{"compound": "ScNiSn", "space_group": "F-43m", "method": "DFT-LDA", "remark": "without LO-TO splitting", "ω_max(Γ) [1/cm]": 234}
{"compound": "MgCrO4", "space_group": "P21/c", "system": "on the lattice of MgMoO4", "method": "GGA-PBEsol", "remark": "without LO-TO splitting", "ω_max(Γ) [1/cm]": 978}
{"compound": "tetragonal Ca1 Cu2 S4 Si1", "space_group": "I-42m", "method": "GGA-PBEsol", "remark": "without LO-TO splitting", "ω_max(Γ) [1/cm]": 511}
{"compound": "hexagonal Ca2 I1 N1", "space_group": "P63/mmc", "system": "+3% biaxial strain parallel to (10-10)", "method": "r²SCAN", "remark": "without LO-TO splitting", "ω_max(Γ) [1/cm]": 459}